Relaxed structures from a DFT study of Cl on O's site next to Li on Ga's site in Ga2O3 (C2/m); on the Ga site with 4 O at a mean 1.84 Å and the O site with 3 Ga at a mean 1.91 Å

They can include metastable forms, forms that only their symmetry keeps from distorting, and reference structures, such as a clean host or a free molecule. Many lattices were held, and may come from another functional. Learned potentials proposed many of the starting structures, and made any amorphous part.

A supercell with the defect (1 Cl, 67 Ga, 1 Li and 101 O atoms, net moment 1 μB), relaxed in HSE06:
170
Lattice="-3.3507 -4.5598 -11.2842 -1.3888 -12.1593 5.641 -10.8679 6.0797 -5.6454" pbc="T T T"
Ga -13.528 1.514 -15.274
O -13.079 -4.556 -13.494
O -13.095 -1.512 -13.501
O -13.089 1.511 -13.493
Ga -10.19 -3.036 -12.93
Ga -10.183 -0.007 -12.948
O -9.195 -1.525 -12.645
O -9.232 -4.56 -12.476
Ga -13.434 -3.027 -12.352
Ga -13.417 -6.084 -12.341
Ga -13.426 0 -12.331
O -11.549 -6.049 -11.664
O -5.329 -4.507 -11.67
O -11.554 -3.022 -11.662
O -11.524 -0.007 -11.652
O -7.329 -6.08 -11.064
O -13.552 -7.592 -10.928
O -13.615 -4.548 -10.932
O -7.413 -3.033 -10.916
O -13.582 -1.514 -10.922
Ga -11.777 -4.559 -10.274
Ga -5.509 -3.037 -10.258
Ga -11.679 -1.519 -10.25
Ga -11.68 -10.644 -10.238
Ga -11.673 -7.624 -10.221
Li -8.941 -6.177 -10.242
Ga -5.585 -6.083 -10.249
Ga -11.69 1.514 -10.247
O -9.79 -4.503 -10.095
O -9.863 -7.671 -9.972
O -3.653 -6.077 -9.938
O -9.758 -1.529 -9.907
O -9.778 1.51 -9.916
Ga -8.82 -9.072 -9.625
Ga -8.716 -3.021 -9.617
Ga -8.783 0 -9.628
O -12.031 -12.171 -9.077
O -12.1 -9.152 -9.07
O -5.838 -7.618 -9.088
O -12.032 -6.053 -9.09
O -5.828 -4.533 -9.092
O -12.013 -3.046 -9.091
O -5.891 -1.521 -9.084
O -12.025 -0.008 -9.085
O -12.007 3.037 -9.097
Cl -8.125 -6.064 -8.126
O -8.32 -12.197 -7.854
O -8.309 0.016 -7.857
O -8.341 -9.159 -7.831
O -8.346 -3.018 -7.833
Ga -5.447 -10.646 -7.307
Ga -11.574 -9.137 -7.323
Ga -5.453 -7.604 -7.304
Ga -11.546 -6.082 -7.331
Ga -5.436 -4.546 -7.305
Ga -11.571 -3.031 -7.315
Ga -5.435 -1.513 -7.311
Ga -11.574 0.001 -7.309
Ga -11.553 3.03 -7.32
O -10.551 -4.551 -7.074
O -4.453 -12.164 -7.019
O -10.581 -10.651 -7.009
O -4.47 -9.123 -7.001
O -10.577 -7.613 -7.019
O -4.477 -6.079 -6.992
O -4.446 -3.028 -7.01
O -10.578 -1.517 -7.017
O -10.563 1.507 -7.037
O -10.561 4.549 -7.044
Ga -8.667 -13.707 -6.687
Ga -8.664 -10.69 -6.707
Ga -2.532 -3.038 -6.704
Ga -8.666 -1.475 -6.694
Ga -8.666 1.528 -6.683
Ga -8.711 -7.732 -6.584
Ga -8.7 -4.447 -6.556
O -6.769 -13.677 -6.015
O -6.781 -10.649 -6
O -12.905 -9.127 -6.018
O -6.792 -7.62 -5.986
O -12.885 -6.073 -6.029
O -6.78 -4.529 -5.986
O -6.779 -1.516 -6.008
O -6.776 1.517 -5.998
O -8.83 -12.168 -5.283
O -8.841 -6.075 -5.305
O -2.706 -4.56 -5.278
O -2.686 -1.512 -5.305
O -8.828 0 -5.282
O -8.832 3.027 -5.272
O -8.841 -9.149 -5.239
O -8.836 -3.006 -5.246
Ga -6.94 -12.165 -4.598
Ga -6.935 -9.128 -4.573
Ga -13.063 -7.604 -4.614
Ga -6.936 -6.076 -4.583
Ga -6.916 -3.026 -4.571
Ga -6.936 0.007 -4.606
Ga -6.943 3.037 -4.586
O -4.997 -15.183 -4.283
O -5.03 -12.164 -4.269
O -5.037 -9.107 -4.256
O -11.149 -7.607 -4.293
O -5.035 -6.073 -4.263
O -11.14 -4.56 -4.312
O -5.02 -3.037 -4.287
O -11.164 -1.519 -4.276
O -5.036 0.002 -4.264
O -11.155 1.507 -4.286
Ga -4.016 -13.671 -3.985
Ga -4.069 -10.635 -3.972
Ga -10.195 -9.133 -3.953
Ga -4.041 -7.589 -3.971
Ga -10.175 -6.086 -3.981
Ga -4.039 -4.556 -3.973
Ga -10.193 -3.033 -3.958
Ga -4.031 -1.515 -4.022
Ga -10.173 -0.001 -3.985
Ga -10.199 3.042 -3.995
O -7.275 -10.646 -3.43
O -7.296 -7.593 -3.433
O -7.284 -4.553 -3.431
O -7.269 -1.499 -3.432
O -7.268 1.506 -3.421
O -3.549 -1.512 -2.279
O -3.573 -13.671 -2.211
O -3.59 -10.629 -2.206
O -9.703 -9.121 -2.198
O -3.586 -7.59 -2.199
O -9.714 -6.091 -2.218
O -3.587 -4.552 -2.203
O -9.701 -3.038 -2.207
O -3.62 1.491 -2.2
Ga -6.824 -10.638 -1.654
Ga -6.832 -7.592 -1.657
Ga -6.851 -1.521 -1.656
Ga -6.821 -4.549 -1.646
O -5.835 -12.156 -1.366
O -5.843 -9.114 -1.374
O -5.841 -6.076 -1.371
O -11.938 -4.552 -1.404
O -5.834 -3.021 -1.402
Ga -3.915 -12.155 -1.057
Ga -10.041 -4.569 -1.051
Ga -3.894 -3.008 -1.053
Ga -3.932 -9.109 -1.045
Ga -10.052 -7.6 -1.038
Ga -3.934 -6.061 -1.031
Ga -3.864 -0.048 -1.045
O -2.033 -9.126 -0.371
O -8.167 -7.612 -0.359
O -2.039 -6.095 -0.365
O -8.19 -4.601 -0.388
O -1.997 -3.092 -0.381
O -4.088 -10.643 0.361
O -4.093 -7.611 0.364
O -10.227 -6.1 0.352
O -4.093 -4.57 0.372
Ga -2.195 -10.643 1.029
Ga -2.209 -7.599 1.046
Ga -2.206 -4.565 1.033
O -6.42 -9.125 1.371
O -6.426 -6.087 1.388
Ga -5.429 -10.641 1.659
Ga -5.438 -7.596 1.657
O -2.512 -12.159 2.186
O -2.532 -9.131 2.196
O -2.542 -6.089 2.205
Ga -2.051 -12.159 3.961
Ga -2.083 -9.126 3.973
